Simulation summary

Electrons in half-Heusler GaLiSi was studied in r2SCAN+SOC (remark: The undoped crystal's own electrons and holes change the coefficient by 10 μV/K or more up to 10¹⁹ per cm³ at 600 K and up to 10²⁰ at 900 K, and the second set's often at heavier doping and lower temperature too. Those values, of which some even have their sign reversed, hang on the gap, and on giving electrons and holes the same relaxation time. r2SCAN usually makes a gap too narrow. HSE06 gives these bands a gap of 0.54 eV), where its Seebeck coefficient at 300 K and a carrier concentration of 1e+18 cm⁻³ equals -479 uV/K, its Seebeck coefficient at 300 K and a carrier concentration of 1e+19 cm⁻³ equals -290 uV/K, its Seebeck coefficient at 300 K and a carrier concentration of 1e+20 cm⁻³ equals -118 uV/K and its Seebeck coefficient at 300 K and a carrier concentration of 1e+21 cm⁻³ equals -39 uV/K.
Electrons in B$_2$O$_6$SrZr in R$\bar{3}$, no. 148 was studied in HSE06+SOC, where its Seebeck coefficient at 300 K and a carrier concentration of 1e+18 cm⁻³ equals -690 uV/K, its Seebeck coefficient at 300 K and a carrier concentration of 1e+19 cm⁻³ equals -492 uV/K, its Seebeck coefficient at 300 K and a carrier concentration of 1e+20 cm⁻³ equals -297 uV/K and its Seebeck coefficient at 300 K and a carrier concentration of 1e+21 cm⁻³ equals -125 uV/K.
Holes in indium(III) nitrate in Cc, no. 9 was studied in HSE06+SOC (remark: The holes are so heavy that they may hop rather than move in bands, which the calculation assumes), where its Seebeck coefficient at 300 K and a carrier concentration of 1e+18 cm⁻³ equals 738 uV/K, its Seebeck coefficient at 300 K and a carrier concentration of 1e+19 cm⁻³ equals 540 uV/K, its Seebeck coefficient at 300 K and a carrier concentration of 1e+20 cm⁻³ equals 341 uV/K and its Seebeck coefficient at 300 K and a carrier concentration of 1e+21 cm⁻³ equals 131 uV/K.
Electrons in AsRhS$_4$ in C2/m, no. 12 was studied in HSE06+SOC, where its Seebeck coefficient at 300 K and a carrier concentration of 1e+18 cm⁻³ equals -473 uV/K, its Seebeck coefficient at 300 K and a carrier concentration of 1e+19 cm⁻³ equals -280 uV/K, its Seebeck coefficient at 300 K and a carrier concentration of 1e+20 cm⁻³ equals -132 uV/K and its Seebeck coefficient at 300 K and a carrier concentration of 1e+21 cm⁻³ equals -92 uV/K.
Within HSE06+SOC, holes in B$_2$CaO$_6$Pd in R$\bar{3}$, no. 148 is found to have a Seebeck coefficient at 300 K and a carrier concentration of 1e+18 cm⁻³ of 763 uV/K, a Seebeck coefficient at 300 K and a carrier concentration of 1e+19 cm⁻³ of 565 uV/K, a Seebeck coefficient at 300 K and a carrier concentration of 1e+20 cm⁻³ of 367 uV/K and a Seebeck coefficient at 300 K and a carrier concentration of 1e+21 cm⁻³ of 174 uV/K.
Holes in AgZn2AlSe4 in I-42m was studied in r2SCAN+SOC, where its Seebeck coefficient at 300 K and a carrier concentration of 1e+18 cm⁻³ equals 506 uV/K, its Seebeck coefficient at 300 K and a carrier concentration of 1e+19 cm⁻³ equals 316 uV/K, its Seebeck coefficient at 300 K and a carrier concentration of 1e+20 cm⁻³ equals 164 uV/K and its Seebeck coefficient at 300 K and a carrier concentration of 1e+21 cm⁻³ equals 74 uV/K.
Holes in Ba$_4$O$_{10}$Ti$_3$ in Fmm2, no. 42 was studied in HSE06+SOC, where its Seebeck coefficient at 300 K and a carrier concentration of 1e+18 cm⁻³ equals 770 uV/K, its Seebeck coefficient at 300 K and a carrier concentration of 1e+19 cm⁻³ equals 571 uV/K, its Seebeck coefficient at 300 K and a carrier concentration of 1e+20 cm⁻³ equals 372 uV/K and its Seebeck coefficient at 300 K and a carrier concentration of 1e+21 cm⁻³ equals 170 uV/K.
Electrons in CaZn3(CO3)4 in R32 was studied in HSE06+SOC, where its Seebeck coefficient at 300 K and a carrier concentration of 1e+18 cm⁻³ equals -556 uV/K, its Seebeck coefficient at 300 K and a carrier concentration of 1e+19 cm⁻³ equals -359 uV/K, its Seebeck coefficient at 300 K and a carrier concentration of 1e+20 cm⁻³ equals -173 uV/K and its Seebeck coefficient at 300 K and a carrier concentration of 1e+21 cm⁻³ equals -53 uV/K.
Holes in Ta3Ru5B2 in P4/mbm was studied in r2SCAN+SOC (remark: The undoped crystal's own electrons and holes change the coefficient by 10 μV/K or more up to 10²¹ per cm³ at 300 K, up to 10²¹ at 600 K and up to 10²¹ at 900 K, and the second set's often at heavier doping and lower temperature too. Those values, of which some even have their sign reversed, hang on the overlap, and on giving electrons and holes the same relaxation time. r2SCAN can close a real gap. HSE06 gives these bands no gap), where its Seebeck coefficient at 300 K and a carrier concentration of 1e+18 cm⁻³ equals -3 uV/K, its Seebeck coefficient at 300 K and a carrier concentration of 1e+19 cm⁻³ equals -3 uV/K, its Seebeck coefficient at 300 K and a carrier concentration of 1e+20 cm⁻³ equals -3 uV/K and its Seebeck coefficient at 300 K and a carrier concentration of 1e+21 cm⁻³ equals -2 uV/K.
Holes in Li$_4$O$_5$Se in C2/c, no. 15 was studied in r2SCAN+SOC, where its Seebeck coefficient at 300 K and a carrier concentration of 1e+18 cm⁻³ equals 689 uV/K, its Seebeck coefficient at 300 K and a carrier concentration of 1e+19 cm⁻³ equals 491 uV/K, its Seebeck coefficient at 300 K and a carrier concentration of 1e+20 cm⁻³ equals 296 uV/K and its Seebeck coefficient at 300 K and a carrier concentration of 1e+21 cm⁻³ equals 124 uV/K.
Holes in AlBaH$_5$ in Pna2$_1$, no. 33 was studied in HSE06+SOC, where its Seebeck coefficient at 300 K and a carrier concentration of 1e+18 cm⁻³ equals 513 uV/K, its Seebeck coefficient at 300 K and a carrier concentration of 1e+19 cm⁻³ equals 317 uV/K, its Seebeck coefficient at 300 K and a carrier concentration of 1e+20 cm⁻³ equals 139 uV/K and its Seebeck coefficient at 300 K and a carrier concentration of 1e+21 cm⁻³ equals 37 uV/K.
Electrons in NaCl-type thulium monoantimonide was studied in HSE06, where its Seebeck coefficient at 300 K and a carrier concentration of 1e+18 cm⁻³ equals -5 uV/K, its Seebeck coefficient at 300 K and a carrier concentration of 1e+19 cm⁻³ equals -5 uV/K, its Seebeck coefficient at 300 K and a carrier concentration of 1e+20 cm⁻³ equals -5 uV/K and its Seebeck coefficient at 300 K and a carrier concentration of 1e+21 cm⁻³ equals -8 uV/K.
Holes in Cu$_2$HgS$_4$Si in Pmn2$_1$, no. 31 was studied in HSE06+SOC, where its Seebeck coefficient at 300 K and a carrier concentration of 1e+18 cm⁻³ equals 545 uV/K, its Seebeck coefficient at 300 K and a carrier concentration of 1e+19 cm⁻³ equals 351 uV/K, its Seebeck coefficient at 300 K and a carrier concentration of 1e+20 cm⁻³ equals 182 uV/K and its Seebeck coefficient at 300 K and a carrier concentration of 1e+21 cm⁻³ equals 68 uV/K.
Holes in Ga$_2$N$_4$Sr$_3$ in Pnna, no. 52 was studied in r2SCAN+SOC, where its Seebeck coefficient at 300 K and a carrier concentration of 1e+18 cm⁻³ equals 752 uV/K, its Seebeck coefficient at 300 K and a carrier concentration of 1e+19 cm⁻³ equals 554 uV/K, its Seebeck coefficient at 300 K and a carrier concentration of 1e+20 cm⁻³ equals 356 uV/K and its Seebeck coefficient at 300 K and a carrier concentration of 1e+21 cm⁻³ equals 162 uV/K.
Holes in Hg$_3$S$_4$Zn in P$\bar{4}$3m, no. 215 was studied in r2SCAN+SOC (remark: The undoped crystal's own electrons and holes change the coefficient by 10 μV/K or more up to 10¹⁹ per cm³ at 600 K and up to 10¹⁹ at 900 K, and the second set's often at heavier doping and lower temperature too. Those values, of which some even have their sign reversed, hang on the gap, and on giving electrons and holes the same relaxation time. r2SCAN usually makes a gap too narrow. HSE06 gives these bands a gap of 1.04 eV), where its Seebeck coefficient at 300 K and a carrier concentration of 1e+18 cm⁻³ equals 603 uV/K, its Seebeck coefficient at 300 K and a carrier concentration of 1e+19 cm⁻³ equals 406 uV/K, its Seebeck coefficient at 300 K and a carrier concentration of 1e+20 cm⁻³ equals 216 uV/K and its Seebeck coefficient at 300 K and a carrier concentration of 1e+21 cm⁻³ equals 67 uV/K.
Electrons in F$_5$SbSr in Pbcm, no. 57 was studied in HSE06+SOC, where its Seebeck coefficient at 300 K and a carrier concentration of 1e+18 cm⁻³ equals -484 uV/K, its Seebeck coefficient at 300 K and a carrier concentration of 1e+19 cm⁻³ equals -293 uV/K, its Seebeck coefficient at 300 K and a carrier concentration of 1e+20 cm⁻³ equals -144 uV/K and its Seebeck coefficient at 300 K and a carrier concentration of 1e+21 cm⁻³ equals -50 uV/K.